First-principles data

ZrCo4Pd in F-43m, Pt_{Co} defect, substitution level 1/16 | PBEsol+DMFT | maximum long-time d-shell magnetic moment in the paramagnetic phase: 0.754 μB | largest instantaneous d-shell magnetic moment: 1.587 μB
Ba2SnGe in Amm2 | LDA (remark: without LO-TO splitting) | highest-frequency Γ mode without LO–TO splitting: 170 cm-1